Computed values

We ran r²SCAN+rVV10 on the (1 1 0) facet of In2GeS (space group No. 122) and found that its surface energy is 0.62 J/m².
When the (0 0 1) facet of In2AgAsTe2 (space group No. 119) is calculated with r²SCAN+rVV10, the surface energy is 0.32 J/m².
We ran r²SCAN+U+rVV10 on the (100) surface of V3O5 (space group P2/c) (remark: may be polar) and found that its surface energy is 1.55 J/m².
We ran r²SCAN on the (1 0 -1) facet of double perovskite TaGdSr2O6 and found that its surface energy is 1.16 J/m².